Calculated properties

wet-etch step in which HF in water breaks the Si-O bond of the SiO2 cluster model Si(OH)F2-OSiH3, 4 additional explicit water molecules, 1 M etchant, associative mechanism | DLPNO-CCSD(T)/CBS//B3LYP-D4 plus ωB97M-V/SMD solvation (remark: this method missed its lab check) | effective activation Gibbs energy at 25 °C (maximum rise above the lowest preceding minimum, reactants included): 49.1 kJ/mol | log10(k_Eyring/s⁻¹) per bond at 25 °C with 1 mol/L etchant: 4.2
gas-phase dissociation YCl2(NEt2)⁺ → YCl(NEt2)⁺ (rearranged) + Cl | ωB97M-V//ωB97X-D3(BJ) (remark: not checked against measurements) | ΔE of dissociation at 0 K: 3.32 eV
solid Re(C7H11)(CO)3 (C7H11 has SMILES C=C(C)[CH-]C(=C)C), molecular crystal, sp. gr. P21/m, Z(primitive) = 2, assumed isotypic with the Mn analogue | r2SCAN-D4//rev-vdW-DF2 (remark: the same calculation in rev-vdW-DF2 missed its lab check on differences between like compounds) | ΔE_sub (static, no vibrations): 90.9 kJ/mol | solid-to-gas enthalpy change at 298 K: 85.7 kJ/mol | change in D4 dispersion energy on sublimation (static, gas minus crystal): 52.8 kJ/mol
single gas-phase pair of neutral La and Pb atoms, ΔE = E_pair − ΣE_atom, lowest electronic state identified | scalar-relativistic Hartree-Fock (remark: not checked against measurements) | interaction potential at an internuclear distance of 0.9 Å: 615.8 eV | interaction potential at an internuclear distance of 1 Å: 394.1 eV | interaction potential at an internuclear distance of 1.1 Å: 258.3 eV
OH-terminated m-ZrO2(-111) (4.5 bridging OH nm⁻²), Si atom (bonded to C and 2 Cl, and to 2 O of the surface) of intact adsorbed Si(nPr)Cl3, surface coverage 0.75 nm⁻² | r2SCAN+rVV10 (remark: partly dissociated, with a bond stretched by over 18%; at best metastable, as a reacted form is lower; a bond of the surface opens) | Si-C bond distance: 1.91 Å | distance from Si to its nearest bonded Cl neighbour: 2.24 Å | distance from Si to its farthest bonded Cl neighbor: 2.26 Å | shortest Si–O_surf bond distance: 1.74 Å | maximum Si–O bond distance to the substrate: 1.79 Å | height h above the top non-H atom of the adsorbate-free slab: 1.1 Å
a-In-Ga-O (cation ratio In:Ga = 1:2), O atom (of those within 4 Å) whose 1s level changes most at an O vacancy holding one H (charge +1) | LAK ΔSCF on r2SCAN geometries (remark: not checked against measurements; a learned potential made the glass; some sites aren't minima in HSE06; some sites include a lasting rearrangement of the glass) | site-to-site variation (1σ) in the O 1s core-level shift across 24 sites: 0.50 eV
free-standing InSe monolayer with Re at the In site | r2SCAN+rVV10 (remark: such values missed their lab check) | double donor level (2+/+) above Ev: -0.26 eV | double donor level (2+/+) below Ec: 2.33 eV | Fermi-level position of the +2/+1 charge-state transition, with the vacuum level as zero: -6.53 eV | donor level (+/0) above Ev: 0.67 eV | donor level (+/0) below Ec: 1.40 eV | Fermi-level position of the +1/0 charge-state transition, with the vacuum level as zero: -5.60 eV
a-In-Ga-O (cation ratio In:Ga = 2:1), O atom (bonded to 2 In and 1 Ga; 2.98 Å from the defect) at interstitial H (charge +1; as a hydroxyl; nearest metals In at 2.6 Å, In at 2.6 Å, In at 2.8 Å, Ga at 2.8 Å and Ga at 3.0 Å) | LAK on r2SCAN geometries (remark: such values missed their lab check; a learned potential made the glass) | ¹⁷O NMR quadrupolar coupling parameter C_Q: 4.15 MHz
wurtzite GaN, complex of a manganese dopant on a gallium site and an arsenic dopant on a nitrogen site, lowest-energy structure taken separately for each charge | r²SCAN (remark: not checked against measurements) | donor level (+/0) above Ev: 1.04 eV | pressure coefficient of the (+1/0) transition level relative to the valence band maximum: 8 meV/GPa | pressure coefficient of EC − ε(+1/0): 27 meV/GPa
oxygen interstitial close to the amorphous HfO2/amorphous InGaZnO4 interface, 1.1 Å into the amorphous InGaZnO4 from interface 1, bonded to 1 Hf + 1 O + 1 Zn at charge +2, bonded to 2 In + 1 Zn at charge -2, Fermi level at the VBM of amorphous InGaZnO4, against O2 molecules | HISS (remark: one site in one model; includes a wider rearrangement of the stack; not checked against measurements) | E_form(q = +1): -0.90 eV
cubic CdTe, antimony dopant on a cadmium site, net magnetization 0 μB (q = +1), 1 μB (q = 0) | DD-r2SCAN | configuration coordinate displacement ΔQ for the +1/0 transition: 10.92 amu^½ Å | maximum displacement of any atom between the q = +1 and q = 0 geometries: 0.80 Å
H abstraction from adsorbed SiH3N(C(CH3)(NCH(CH3)2))(CH(CH3)2) to give adsorbed SiH2N(C(CH3)(NCH(CH3)2))(CH(CH3)2) and adsorbed H on the Ni/Si-terminated NiSi(010) surface (axes b < a < c) | harmonic transition-state theory on r2SCAN+rVV10//rev-vdW-DF2 (remark: the same calculation in rev-vdW-DF2 missed its lab check on barriers; a lower, chelated state may have been missed) | decadic logarithm of the forward rate coefficient in s⁻¹ at 200 °C: 12.8 | decadic logarithm of the forward rate coefficient in s⁻¹ at 300 °C: 12.8 | decadic logarithm of the forward rate coefficient in s⁻¹ at 400 °C: 12.9
TiN in Fm-3m, stretched along [111] with all other stress components relaxed to a constant 8 GPa hydrostatic pressure, stress and strain in excess of their hydrostatic values | r²SCAN (remark: past the first instability in r2SCAN) | lateral strain ε_lat normal to the plane containing the load axis and [1-10] at 17.5% longitudinal tensile strain: -3.3 %
HCOOH* dissociation into HCO* and OH* on Ru(0001) with 2.0 preadsorbed CH2CHCHCH2 per nm², 1.02 nm² of surface per periodic cell | harmonic transition-state theory on r2SCAN+rVV10//rev-vdW-DF2 (remark: the same calculation in rev-vdW-DF2 missed its lab check on clean surfaces' barriers; any barrier to entering the layer is left out) | log10 of the reactive sticking probability at 300 °C, assuming no blocking by the layer: 0.0
the reaction CH3* → CH2* + H* on Si-terminated Mo5Si3(110) | optB88-vdW//rev-vdW-DF2 (remark: the same calculation in rev-vdW-DF2 missed its lab check; the barrier may be too low, as DFT didn't follow the whole path) | transition-state energy relative to the adsorbed reactant: 0.92 eV
first transition state in the aqueous cleavage of the Ge-Ge bond of Ge(OH)2F-GeH3 (a cluster model of germanium) by F⁻, 3 further explicit waters, etchant at 1 mol/L, associative path; at this point: Ge-O forms and H transfer | ωB97M-V/SMD//B3LYP-D4 | Wiberg bond order between the central Ge and the leaving Ge: 0.91 | IAO-derived charge of the germanium center: 1.33 e | net atomic charge of the leaving Ge from IAO population analysis: 0.28 e | Wiberg bond index of the forming Ge–O bond: 0.30